Computed values

crystal; space group; system; functional; E_f [eV per atom]
BaLu3; #123; -; PBEsol; 0.19
ordered Sr0.5Ca0.5O; #123; (1+1) SL; revTPSS; -2.84
Sc2SbTe; #160; -; PET-MAD-S 1.6 (machine-learned potential); -1.21
LuBiO2I2; #99; -; LDA; -2.19
CoAlSb; #216; -; PBEsol; -0.33
ordered Pd3AuZn1.5Cd0.5; #107; -; PBEsol; -0.40
K2CuAs; #63; -; PBEsol; -0.32
TaFeCoPb; #216; -; PBEsol; 0.19